Relaxed structures from a DFT study of an O vacancy near the interface of amorphous Al2O3 on SnO(001)

They can include metastable forms and reference structures, such as a clean host or a free molecule. Learned potentials proposed many of the starting structures, and made any amorphous part.

A reaction's end (Al50O122Sn48), relaxed in r2SCAN+rVV10:
220
Lattice="10.7281 0 0 0 10.7281 0 0 0 28.4067" pbc="T T T"
Sn 7.113 1.939 1.694
Sn 1.777 1.999 1.731
Sn 4.557 4.59 1.69
Sn 9.973 4.706 1.663
Sn 7.173 7.348 1.668
Sn 9.721 10.093 1.679
Sn 1.846 7.407 1.848
Sn 4.319 9.963 1.88
O 8.574 3.344 2.724
O 0.329 0.714 2.849
O 5.939 5.924 2.833
O 3.253 5.991 2.822
O 8.622 6.031 2.805
O 0.371 8.772 2.819
O 5.683 0.559 2.863
O 5.887 3.24 2.949
O 3.21 3.305 2.915
O 0.516 3.396 2.947
O 0.587 6.086 2.925
O 5.736 8.601 2.859
O 8.426 8.715 2.891
O 2.991 0.631 2.987
O 8.352 0.682 2.969
O 3.05 8.648 3.158
Sn 9.796 2.04 4.006
Sn 7.276 4.635 3.962
Sn 1.888 4.669 4.046
Sn 9.835 7.387 3.997
Sn 7.079 10.005 4.04
Sn 4.465 1.956 4.071
Sn 4.541 7.242 4.065
Sn 1.629 10.075 4.095
Sn 1.796 1.91 6.54
Sn 7.155 1.889 6.534
Sn 4.591 4.552 6.538
Sn 9.955 4.6 6.525
Sn 1.849 7.276 6.537
Sn 7.213 7.259 6.532
Sn 4.407 9.917 6.542
Sn 9.768 9.96 6.537
O 5.739 0.524 7.648
O 8.586 3.245 7.618
O 3.264 5.907 7.646
O 0.416 8.623 7.633
O 5.785 8.573 7.645
O 3.054 0.541 7.711
O 0.378 0.579 7.653
O 8.416 0.566 7.739
O 3.22 3.222 7.663
O 0.531 3.261 7.741
O 0.588 5.942 7.716
O 5.951 5.889 7.701
O 8.627 5.931 7.662
O 8.47 8.607 7.748
O 5.902 3.207 7.761
O 3.109 8.585 7.781
Sn 4.481 1.865 8.837
Sn 9.84 1.907 8.82
Sn 1.911 4.583 8.827
Sn 7.281 4.566 8.823
Sn 4.535 7.229 8.831
Sn 9.896 7.268 8.829
Sn 1.726 9.942 8.833
Sn 7.09 9.93 8.836
Sn 1.817 1.782 11.297
Sn 9.998 4.437 11.277
Sn 4.681 4.488 11.313
Sn 1.957 7.198 11.319
Sn 7.189 7.204 11.334
Sn 9.758 9.906 11.318
Sn 7.157 1.807 11.363
Sn 4.404 9.85 11.403
O 3.292 3.116 12.345
O 0.347 0.493 12.395
O 8.627 3.146 12.413
O 3.349 5.832 12.408
O 8.698 5.83 12.38
O 0.417 8.519 12.383
O 8.386 0.445 12.539
O 5.719 0.475 12.505
O 0.587 3.146 12.517
O 0.665 5.84 12.452
O 6.029 5.828 12.515
O 5.806 8.527 12.49
O 3.029 0.468 12.555
O 5.944 3.155 12.606
O 8.491 8.485 12.62
O 3.109 8.504 12.661
Sn 9.947 7.145 13.398
Sn 2.012 4.44 13.557
Sn 4.47 1.83 13.676
Sn 9.88 1.833 13.659
Sn 7.334 4.489 13.657
Sn 4.559 7.141 13.719
Sn 1.7 9.887 13.69
Sn 7.087 9.87 13.692
O 10.539 4.524 15.654
Al 10.474 6.456 15.914
O 1.569 6.184 16.137
O 3.091 8.803 16.394
Al 1.452 4.398 16.606
O 0.129 8.161 16.664
O 8.966 6.033 16.91
Al 1.919 7.693 16.959
Al 9.554 4.361 17.11
O 8.876 0.039 17.277
O 0.526 1.64 17.278
O 8.596 2.973 17.548
Al 3.839 9.843 17.541
Al 9.867 9.276 17.605
Al 2.148 2.095 17.748
O 5.71 4.018 17.681
O 3.358 0.777 17.818
Al 9.658 1.522 17.853
O 8.297 8.535 17.928
O 5.625 9.433 17.948
O 0.275 4.682 18.11
Al 7.317 10.217 18.146
Al 6.923 2.988 18.348
Al 8.344 6.842 18.35
O 4.329 6.718 18.466
O 6.685 1.244 18.664
O 1.716 7.129 18.668
O 6.729 6.644 18.859
Al 5.514 7.925 18.937
Al 5.706 5.158 19.007
O 3.003 9.384 19.054
O 10.681 9.451 19.187
Al 0.474 5.94 19.376
O 9.554 1.261 19.577
O 2.179 2.001 19.63
O 9.434 6.222 19.583
Al 3.209 6.208 19.694
Al 2.975 0.332 19.783
O 7.071 4.107 19.766
Al 1.551 8.618 19.913
O 7.653 10.128 19.935
O 1.876 5.058 20.209
Al 6.4 0.8 20.433
O 4.549 5.189 20.425
Al 9.508 10.108 20.425
O 4.53 0.618 20.616
O 5.66 8.412 20.673
Al 2.069 3.343 20.792
O 0.516 7.318 20.778
Al 9.952 2.059 21.047
O 2.973 7.41 21.023
O 1.861 10.044 21.067
O 8.914 8.506 21.3
O 6.218 2.325 21.385
Al 9.387 6.721 21.354
Al 7.22 3.917 21.543
Al 7.198 9.029 21.51
O 0.546 3.081 21.578
O 10.027 0.436 21.808
O 3.536 3.197 21.782
O 8.82 3.183 21.806
Al 4.598 1.821 21.941
O 7.831 5.838 21.875
Al 4.441 7.954 21.899
Al 1.455 6.462 22.07
O 6.83 10.709 22.076
Al 4.311 4.871 22.218
O 10.55 5.616 22.338
O 4.954 6.521 22.728
Al 2.07 9.517 22.724
Al 10.078 3.933 22.912
O 2.598 5.318 22.89
O 3.833 9.251 22.944
O 5.989 4.346 22.988
Al 6.699 6.368 23.13
O 6.868 8.266 23.077
O 1.466 7.883 23.22
Al 10.474 0.604 23.518
O 4.365 1.107 23.535
Al 7.361 0.631 23.593
O 1.335 10.646 23.828
O 10.463 2.322 23.914
O 7.265 2.289 24.103
O 8.925 10.701 24.108
O 9.085 4.427 24.329
Al 4.641 10.002 24.342
O 3.97 3.7 24.627
Al 2.626 4.85 24.621
Al 5.838 3.374 24.655
O 7.123 6.65 24.833
O 6.39 10.42 24.805
Al 1.419 7.475 24.927
Al 6.907 8.462 24.887
Al 3.706 1.856 25.075
O 1.042 4.322 25.187
O 5.109 8.427 25.241
Al 8.36 3.005 25.409
O 2.859 6.462 25.399
O 10.642 6.746 25.45
Al 0.458 2.564 25.563
O 3.573 10.636 25.617
O 2.068 1.86 25.685
Al 10.058 5.05 25.689
Al 1.656 0.026 25.801
O 1.396 8.939 25.806
O 5.267 2.057 25.868
O 6.954 4.045 25.883
Al 9.069 10.62 25.898
O 10.665 0.613 25.968
O 8.447 8.881 26.017
Al 7.038 5.728 26.337
Al 4.293 7.227 26.284
Al 6.293 0.765 26.409
O 7.996 1.207 26.403
O 9.822 3.343 26.437
Al 9.569 7.57 26.668
O 8.745 5.993 26.85
O 5.518 6.24 26.978
O 3.398 8.261 27.419
Al 3.86 10.015 27.378
Al 1.578 8.706 27.595
O 5.501 10.526 27.572
O 2.11 10.427 27.686
O 10.662 8.157 27.886

A reaction's end (Al50H2O122Sn48), relaxed in HSE06+D3(BJ):
222
Lattice="10.7281 0 0 0 10.7281 0 0 0 28.4067" pbc="T T T"
Sn 7.112 1.925 1.733
Sn 4.564 4.603 1.719
Sn 9.967 4.692 1.702
Sn 7.174 7.332 1.708
Sn 9.71 10.08 1.726
Sn 1.766 2.013 1.765
Sn 1.836 7.439 1.871
Sn 4.308 9.979 1.898
O 8.574 3.319 2.757
O 3.256 6.027 2.819
O 8.629 6.005 2.843
O 5.665 0.554 2.897
O 0.316 0.722 2.867
O 3.213 3.333 2.934
O 5.944 5.92 2.877
O 0.595 6.099 2.929
O 5.719 8.601 2.858
O 8.412 8.688 2.933
O 0.359 8.779 2.869
O 2.979 0.655 3.006
O 8.341 0.655 3.004
O 5.891 3.234 2.97
O 0.517 3.405 2.991
O 3.038 8.679 3.172
Sn 9.792 2.03 4.035
Sn 7.274 4.62 3.992
Sn 9.835 7.371 4.026
Sn 4.457 1.968 4.087
Sn 1.891 4.692 4.056
Sn 4.532 7.259 4.072
Sn 7.061 9.989 4.062
Sn 1.628 10.091 4.116
Sn 1.787 1.928 6.543
Sn 7.148 1.889 6.537
Sn 4.59 4.576 6.54
Sn 9.953 4.594 6.53
Sn 1.847 7.293 6.539
Sn 7.211 7.256 6.536
Sn 4.401 9.939 6.544
Sn 9.762 9.953 6.54
O 0.366 0.583 7.637
O 8.582 3.231 7.614
O 3.269 5.937 7.642
O 0.411 8.629 7.638
O 5.782 8.584 7.626
O 5.726 0.536 7.656
O 3.042 0.571 7.706
O 8.406 0.552 7.727
O 5.899 3.219 7.744
O 0.527 3.265 7.749
O 3.216 3.252 7.65
O 0.593 5.947 7.7
O 5.954 5.901 7.709
O 8.631 5.917 7.658
O 8.466 8.592 7.745
O 3.104 8.613 7.772
Sn 4.472 1.89 8.821
Sn 9.833 1.9 8.806
Sn 1.911 4.599 8.814
Sn 7.278 4.563 8.812
Sn 4.535 7.253 8.817
Sn 9.896 7.261 8.818
Sn 7.085 9.927 8.821
Sn 1.722 9.959 8.818
Sn 1.806 1.81 11.257
Sn 7.149 1.818 11.32
Sn 9.993 4.434 11.252
Sn 4.673 4.53 11.3
Sn 1.953 7.21 11.297
Sn 7.204 7.21 11.314
Sn 4.408 9.891 11.336
Sn 9.759 9.884 11.296
O 0.342 0.487 12.348
O 3.279 3.163 12.309
O 8.622 3.128 12.37
O 0.667 5.839 12.421
O 8.717 5.814 12.362
O 3.349 5.872 12.408
O 0.418 8.506 12.385
O 5.819 8.568 12.404
O 8.375 0.425 12.476
O 3.022 0.509 12.49
O 5.707 0.505 12.457
O 0.576 3.144 12.492
O 6.038 5.862 12.508
O 5.938 3.183 12.556
O 8.499 8.456 12.616
O 3.117 8.557 12.581
Sn 9.955 7.125 13.383
Sn 1.997 4.454 13.531
Sn 9.873 1.824 13.607
Sn 4.458 1.854 13.62
Sn 7.333 4.489 13.621
Sn 1.715 9.913 13.632
Sn 7.076 9.882 13.635
Sn 4.567 7.208 13.667
H 4.517 4.647 15.247
O 10.53 4.511 15.693
H 4.852 4.436 15.894
Al 10.464 6.438 15.921
O 1.557 6.175 16.157
O 3.074 8.793 16.43
Al 1.44 4.393 16.632
O 0.114 8.151 16.68
O 8.963 6.023 16.934
Al 1.897 7.685 16.975
Al 9.561 4.358 17.154
O 8.871 0.029 17.309
O 0.512 1.634 17.312
O 8.602 2.973 17.602
Al 9.861 9.265 17.632
Al 3.829 9.828 17.569
O 5.719 4.006 17.726
O 3.341 0.761 17.839
Al 2.134 2.084 17.769
Al 9.652 1.511 17.892
O 8.293 8.529 17.951
O 5.625 9.426 17.97
O 0.279 4.686 18.142
Al 7.318 10.208 18.178
Al 6.933 2.982 18.399
Al 8.349 6.838 18.37
O 4.344 6.702 18.495
O 6.691 1.238 18.698
O 1.723 7.128 18.686
O 6.735 6.636 18.875
Al 5.708 5.159 19.043
Al 5.521 7.917 18.956
O 3.011 9.379 19.084
O 10.681 9.441 19.206
Al 0.48 5.946 19.4
O 9.557 1.239 19.611
O 2.189 2.001 19.647
O 9.44 6.227 19.6
Al 3.212 6.209 19.715
Al 2.978 0.329 19.799
O 7.061 4.106 19.804
Al 1.557 8.616 19.93
O 7.653 10.119 19.96
O 1.88 5.062 20.23
O 4.542 5.18 20.441
Al 9.514 10.099 20.447
Al 6.396 0.788 20.459
O 4.529 0.622 20.631
O 5.667 8.402 20.687
Al 2.072 3.343 20.803
O 0.524 7.317 20.79
O 2.979 7.406 21.041
Al 9.959 2.038 21.076
O 1.865 10.037 21.078
O 8.914 8.497 21.316
O 6.224 2.311 21.407
Al 9.391 6.715 21.368
Al 7.202 9.024 21.52
O 0.545 3.08 21.573
Al 7.222 3.903 21.572
O 10.039 0.419 21.829
O 3.536 3.192 21.793
O 8.824 3.171 21.811
O 7.842 5.829 21.895
Al 4.45 7.946 21.911
Al 4.6 1.821 21.951
Al 1.464 6.453 22.073
O 6.822 10.697 22.089
Al 4.312 4.864 22.227
O 10.557 5.61 22.334
O 4.962 6.51 22.729
Al 2.077 9.5 22.727
Al 10.084 3.928 22.901
O 2.606 5.313 22.899
O 3.838 9.241 22.95
O 5.986 4.336 22.993
Al 6.702 6.369 23.129
O 6.863 8.259 23.079
O 1.478 7.869 23.224
Al 10.478 0.59 23.544
O 4.37 1.101 23.538
Al 7.351 0.629 23.598
O 1.341 10.628 23.824
O 10.472 2.317 23.896
O 7.264 2.285 24.106
O 8.911 10.699 24.099
O 9.097 4.417 24.319
Al 4.644 9.998 24.341
O 3.972 3.689 24.63
Al 2.634 4.844 24.624
Al 5.836 3.364 24.657
O 7.122 6.65 24.827
O 6.387 10.414 24.807
Al 1.433 7.461 24.926
Al 6.905 8.456 24.883
Al 3.708 1.845 25.072
O 1.052 4.314 25.183
O 5.112 8.427 25.245
Al 8.364 3.008 25.394
O 2.871 6.451 25.405
O 10.655 6.733 25.438
Al 0.464 2.563 25.537
O 3.577 10.634 25.61
O 2.066 1.848 25.671
Al 10.066 5.041 25.675
Al 1.658 0.014 25.784
O 1.414 8.927 25.797
O 10.659 0.594 25.92
O 5.267 2.054 25.866
O 6.958 4.044 25.872
Al 9.056 10.611 25.88
O 8.452 8.871 26.001
Al 7.045 5.726 26.324
Al 4.301 7.226 26.287
Al 6.287 0.758 26.407
O 7.991 1.19 26.405
O 9.829 3.331 26.418
Al 9.581 7.563 26.645
O 8.754 5.988 26.829
O 5.53 6.242 26.971
O 3.402 8.258 27.421
Al 3.855 10.012 27.369
Al 1.581 8.704 27.586
O 5.486 10.535 27.572
O 2.108 10.423 27.668
O 10.669 8.151 27.861

A reaction's end (Al50H2O122Sn48), relaxed in HSE06+D3(BJ):
222
Lattice="10.7281 0 0 0 10.7281 0 0 0 28.4067" pbc="T T T"
Sn 7.138 1.948 1.74
Sn 4.589 4.631 1.728
Sn 9.995 4.717 1.714
Sn 7.186 7.355 1.715
Sn 9.725 10.102 1.74
Sn 1.792 2.04 1.779
Sn 1.843 7.468 1.887
Sn 4.314 10.007 1.902
O 8.607 3.34 2.763
O 8.648 6.026 2.845
O 3.273 6.061 2.816
O 5.682 0.579 2.892
O 0.335 0.747 2.869
O 3.246 3.363 2.945
O 5.963 5.944 2.893
O 0.612 6.124 2.946
O 5.722 8.626 2.857
O 8.417 8.708 2.942
O 0.364 8.803 2.888
O 2.998 0.685 3.025
O 8.36 0.676 3.015
O 5.925 3.258 2.976
O 0.551 3.429 3.002
O 3.041 8.708 3.181
Sn 9.817 2.054 4.045
Sn 7.3 4.643 4.002
Sn 9.843 7.394 4.04
Sn 4.486 1.995 4.097
Sn 1.92 4.721 4.068
Sn 4.545 7.287 4.079
Sn 7.07 10.012 4.068
Sn 1.641 10.12 4.132
Sn 7.182 1.914 6.557
Sn 1.82 1.965 6.567
Sn 4.628 4.61 6.561
Sn 9.992 4.623 6.55
Sn 1.867 7.332 6.563
Sn 7.231 7.283 6.557
Sn 4.415 9.973 6.567
Sn 9.777 9.982 6.564
O 0.388 0.619 7.646
O 8.627 3.255 7.627
O 5.792 8.614 7.638
O 3.065 0.61 7.736
O 5.748 0.565 7.67
O 3.26 3.291 7.67
O 5.986 5.93 7.74
O 8.662 5.942 7.668
O 0.624 5.981 7.725
O 3.3 5.977 7.651
O 0.421 8.663 7.662
O 8.428 0.576 7.757
O 5.943 3.248 7.762
O 0.572 3.3 7.775
O 8.476 8.616 7.768
O 3.114 8.653 7.799
Sn 4.507 1.924 8.844
Sn 9.867 1.93 8.829
Sn 1.951 4.638 8.837
Sn 7.319 4.59 8.832
Sn 4.555 7.288 8.84
Sn 9.915 7.29 8.841
Sn 1.737 9.998 8.846
Sn 7.099 9.954 8.844
Sn 7.193 1.832 11.346
Sn 1.852 1.854 11.313
Sn 10.062 4.459 11.283
Sn 4.716 4.571 11.307
Sn 7.217 7.249 11.34
Sn 1.985 7.265 11.346
Sn 9.787 9.927 11.335
Sn 4.412 9.93 11.408
O 3.339 3.214 12.322
O 0.358 0.546 12.369
O 8.684 3.146 12.381
O 8.762 5.83 12.365
O 3.399 5.927 12.408
O 0.419 8.552 12.424
O 8.401 0.446 12.531
O 5.734 0.536 12.501
O 0.72 5.884 12.467
O 6.084 5.887 12.535
O 5.818 8.591 12.451
O 3.046 0.561 12.577
O 0.642 3.196 12.558
O 6.004 3.218 12.552
O 8.496 8.47 12.65
O 3.123 8.596 12.674
Sn 9.97 7.155 13.399
Sn 9.913 1.86 13.64
Sn 2.066 4.511 13.584
Sn 7.384 4.515 13.622
Sn 4.512 1.92 13.662
Sn 4.591 7.223 13.716
Sn 7.095 9.905 13.68
Sn 1.733 9.957 13.717
O 10.715 4.573 15.786
Al 10.499 6.499 15.919
O 1.601 6.325 16.129
O 3.057 8.893 16.357
O 0.098 8.221 16.66
H 2.377 3.236 16.763
Al 1.577 4.701 16.893
O 9.024 6.011 16.956
Al 1.916 7.808 16.995
Al 9.653 4.348 17.156
O 8.85 0.021 17.311
O 0.508 1.589 17.295
O 3.502 0.867 17.353
Al 3.828 9.917 17.503
O 8.656 2.974 17.581
Al 9.823 9.256 17.649
Al 2.147 1.83 17.711
O 5.789 3.986 17.692
Al 9.654 1.489 17.888
H 2.828 5.042 18.041
O 8.253 8.512 17.965
O 5.621 9.501 17.97
O 0.317 4.642 18.246
Al 7.298 10.231 18.178
Al 6.987 2.956 18.366
Al 8.304 6.813 18.355
O 4.151 7.114 18.404
O 6.704 1.243 18.713
O 1.574 7.198 18.673
O 6.651 6.603 18.792
Al 5.521 7.969 18.91
Al 5.79 5.059 19.048
O 2.798 9.626 18.971
O 10.626 9.437 19.232
Al 0.416 5.977 19.453
Al 3.142 6.177 19.452
O 9.55 1.234 19.603
O 2.24 1.934 19.563
O 9.375 6.216 19.613
O 7.102 4.064 19.812
Al 1.506 8.608 19.926
O 7.638 10.119 19.966
Al 2.886 0.278 20.059
O 1.809 5.124 20.344
O 4.505 5.22 20.277
Al 6.39 0.775 20.464
Al 9.468 10.067 20.463
O 4.503 0.606 20.67
Al 2.059 3.345 20.723
O 5.661 8.423 20.655
O 0.455 7.323 20.824
O 2.927 7.418 20.917
Al 9.949 2.003 21.076
O 1.833 9.989 21.154
O 8.871 8.477 21.33
O 6.227 2.297 21.403
Al 9.37 6.701 21.391
O 0.57 3.008 21.528
Al 7.169 9.011 21.528
Al 7.236 3.88 21.595
O 3.547 3.199 21.682
O 10.019 0.385 21.828
O 8.832 3.14 21.82
Al 4.388 7.929 21.8
O 7.825 5.793 21.903
Al 4.609 1.84 21.965
Al 1.48 6.371 21.996
Al 4.296 4.882 22.102
O 6.792 10.681 22.094
O 10.546 5.558 22.323
O 4.957 6.506 22.6
Al 2.052 9.404 22.788
Al 10.091 3.891 22.906
O 2.642 5.285 22.878
O 3.824 9.193 22.926
O 5.932 4.317 22.959
Al 6.664 6.36 23.105
O 6.855 8.236 23.084
O 1.484 7.771 23.219
Al 10.459 0.546 23.545
O 4.341 1.088 23.526
Al 7.325 0.599 23.604
O 1.311 10.564 23.838
O 10.485 2.276 23.872
O 7.234 2.262 24.092
O 8.886 10.669 24.094
O 9.076 4.368 24.311
Al 4.626 9.944 24.328
Al 5.799 3.33 24.65
O 3.946 3.627 24.639
Al 2.635 4.799 24.594
O 7.075 6.603 24.812
O 6.361 10.377 24.803
Al 1.421 7.39 24.926
Al 6.882 8.414 24.883
Al 3.687 1.798 25.08
O 1.036 4.277 25.137
O 5.087 8.381 25.237
Al 8.334 2.972 25.393
O 2.863 6.392 25.408
O 10.633 6.687 25.438
Al 0.454 2.528 25.52
O 3.559 10.589 25.595
O 2.044 1.798 25.675
Al 10.045 4.999 25.662
O 1.411 8.864 25.789
Al 1.634 10.691 25.786
O 10.634 0.546 25.909
O 5.25 2.01 25.867
O 6.928 4.007 25.861
Al 9.033 10.569 25.875
O 8.427 8.829 25.992
Al 7.018 5.688 26.315
Al 4.282 7.183 26.291
Al 6.265 0.715 26.405
O 7.968 1.155 26.39
O 9.816 3.29 26.402
Al 9.558 7.52 26.642
O 8.726 5.947 26.814
O 5.515 6.208 26.978
O 3.389 8.215 27.425
Al 3.835 9.969 27.363
Al 1.563 8.655 27.588
O 5.47 10.483 27.564
O 2.087 10.378 27.654
O 10.645 8.113 27.852

A reaction's end (Al50O122Sn48), relaxed in HSE06+D3(BJ):
220
Lattice="10.7281 0 0 0 10.7281 0 0 0 28.4067" pbc="T T T"
Sn 7.115 1.923 1.735
Sn 4.564 4.595 1.722
Sn 9.967 4.693 1.705
Sn 7.176 7.329 1.709
Sn 9.715 10.081 1.728
Sn 1.768 2.009 1.766
Sn 1.839 7.433 1.87
Sn 4.313 9.972 1.896
O 8.575 3.321 2.761
O 3.257 6.018 2.822
O 8.629 6.007 2.85
O 5.67 0.548 2.896
O 0.319 0.722 2.873
O 3.213 3.324 2.939
O 5.945 5.913 2.876
O 0.595 6.099 2.934
O 5.723 8.594 2.862
O 8.416 8.69 2.932
O 0.364 8.778 2.867
O 2.983 0.646 3.005
O 8.345 0.658 3.008
O 5.891 3.228 2.974
O 0.517 3.404 2.99
O 3.042 8.67 3.172
Sn 9.794 2.031 4.037
Sn 7.274 4.618 3.995
Sn 9.838 7.373 4.027
Sn 4.46 1.959 4.088
Sn 1.893 4.688 4.058
Sn 4.533 7.252 4.073
Sn 7.065 9.987 4.063
Sn 1.632 10.085 4.116
Sn 1.79 1.922 6.547
Sn 7.152 1.884 6.541
Sn 4.59 4.565 6.543
Sn 9.954 4.595 6.533
Sn 1.848 7.288 6.543
Sn 7.213 7.252 6.539
Sn 4.404 9.928 6.548
Sn 9.765 9.954 6.545
O 0.37 0.583 7.646
O 8.584 3.232 7.617
O 3.269 5.925 7.644
O 0.414 8.628 7.641
O 5.784 8.574 7.634
O 5.73 0.525 7.657
O 3.046 0.559 7.708
O 8.409 0.553 7.736
O 3.218 3.241 7.659
O 0.529 3.265 7.749
O 0.593 5.946 7.707
O 5.954 5.891 7.708
O 8.631 5.918 7.665
O 8.468 8.594 7.747
O 5.901 3.209 7.751
O 3.107 8.602 7.779
Sn 4.476 1.877 8.825
Sn 9.836 1.901 8.811
Sn 1.911 4.594 8.817
Sn 7.279 4.559 8.814
Sn 4.536 7.241 8.82
Sn 9.897 7.262 8.822
Sn 7.087 9.922 8.826
Sn 1.725 9.953 8.824
Sn 1.808 1.799 11.268
Sn 7.155 1.804 11.327
Sn 9.994 4.434 11.26
Sn 4.672 4.511 11.284
Sn 1.953 7.208 11.302
Sn 7.204 7.206 11.318
Sn 9.762 9.889 11.307
Sn 4.409 9.87 11.359
O 3.281 3.146 12.309
O 0.344 0.49 12.364
O 8.622 3.131 12.379
O 0.669 5.843 12.428
O 8.713 5.815 12.373
O 3.349 5.855 12.389
O 0.418 8.51 12.39
O 5.815 8.543 12.436
O 8.38 0.426 12.496
O 3.026 0.493 12.507
O 5.712 0.488 12.47
O 0.58 3.148 12.498
O 5.938 3.167 12.549
O 6.036 5.841 12.489
O 3.118 8.532 12.611
O 8.5 8.459 12.619
Sn 9.955 7.129 13.388
Sn 2.006 4.453 13.531
Sn 4.465 1.849 13.623
Sn 9.876 1.828 13.619
Sn 7.327 4.482 13.617
Sn 4.564 7.169 13.672
Sn 1.715 9.903 13.651
Sn 7.082 9.873 13.652
O 10.537 4.516 15.688
Al 10.469 6.443 15.922
O 1.562 6.181 16.154
O 3.076 8.801 16.42
Al 1.444 4.4 16.636
O 0.117 8.157 16.675
O 8.965 6.027 16.927
Al 1.901 7.692 16.972
Al 9.562 4.361 17.147
O 8.873 0.032 17.3
O 0.514 1.642 17.303
O 8.602 2.976 17.589
Al 9.861 9.268 17.626
Al 3.829 9.835 17.563
O 5.715 4.01 17.705
O 3.34 0.767 17.831
Al 2.135 2.09 17.764
Al 9.652 1.516 17.882
O 8.292 8.533 17.944
O 5.624 9.431 17.962
O 0.278 4.693 18.138
Al 7.318 10.214 18.17
Al 6.925 2.988 18.379
Al 8.345 6.841 18.361
O 4.336 6.715 18.483
O 6.691 1.242 18.687
O 1.72 7.134 18.681
O 6.73 6.639 18.862
Al 5.52 7.921 18.947
Al 5.703 5.158 19.02
O 3.006 9.386 19.075
O 10.679 9.446 19.2
Al 0.477 5.953 19.395
O 9.558 1.244 19.601
O 2.188 2.007 19.64
O 9.438 6.235 19.593
Al 3.211 6.216 19.706
Al 2.976 0.335 19.792
O 7.059 4.109 19.789
Al 1.555 8.622 19.924
O 7.653 10.125 19.952
O 1.878 5.069 20.225
Al 6.396 0.795 20.449
O 4.541 5.186 20.427
Al 9.512 10.106 20.439
O 4.529 0.627 20.622
O 5.666 8.408 20.678
Al 2.071 3.349 20.796
O 0.522 7.324 20.785
O 2.978 7.412 21.033
Al 9.958 2.045 21.066
O 1.864 10.043 21.071
O 8.913 8.504 21.309
O 6.223 2.317 21.398
Al 9.389 6.722 21.361
Al 7.201 9.03 21.511
O 0.544 3.086 21.566
Al 7.22 3.91 21.557
O 10.037 0.426 21.821
O 3.536 3.198 21.784
O 8.822 3.178 21.801
Al 4.6 1.826 21.942
O 7.841 5.835 21.886
Al 4.45 7.952 21.901
Al 1.464 6.457 22.065
O 6.822 10.703 22.08
Al 4.313 4.87 22.214
O 10.556 5.616 22.327
O 4.962 6.516 22.718
Al 2.077 9.505 22.72
Al 10.082 3.934 22.892
O 2.607 5.318 22.89
O 3.838 9.246 22.942
O 5.985 4.342 22.983
Al 6.701 6.373 23.119
O 6.861 8.265 23.071
O 1.478 7.873 23.216
Al 10.476 0.596 23.534
O 4.369 1.107 23.529
Al 7.351 0.634 23.589
O 1.339 10.633 23.817
O 10.471 2.322 23.889
O 7.264 2.29 24.098
O 8.911 10.704 24.091
O 9.097 4.423 24.311
Al 4.644 10.003 24.332
Al 5.836 3.369 24.647
O 3.972 3.693 24.622
Al 2.635 4.848 24.615
O 7.121 6.655 24.818
O 6.387 10.419 24.799
Al 1.434 7.466 24.918
Al 6.905 8.461 24.875
Al 3.708 1.851 25.064
O 1.052 4.319 25.175
O 5.112 8.433 25.238
Al 8.364 3.013 25.386
O 2.871 6.456 25.397
O 10.656 6.738 25.432
Al 0.463 2.568 25.529
O 3.576 10.639 25.602
O 2.066 1.853 25.663
Al 10.067 5.046 25.667
Al 1.657 0.02 25.775
O 1.414 8.932 25.789
O 10.659 0.599 25.915
O 5.267 2.059 25.857
O 6.957 4.049 25.863
Al 9.056 10.616 25.872
O 8.453 8.876 25.994
Al 7.045 5.731 26.316
Al 4.301 7.23 26.28
Al 6.287 0.763 26.399
O 7.99 1.194 26.398
O 9.829 3.337 26.41
Al 9.582 7.568 26.639
O 8.754 5.993 26.821
O 5.531 6.247 26.964
O 3.401 8.261 27.414
Al 3.855 10.016 27.358
Al 1.581 8.709 27.577
O 5.484 10.542 27.566
O 2.109 10.427 27.661
O 10.671 8.154 27.855
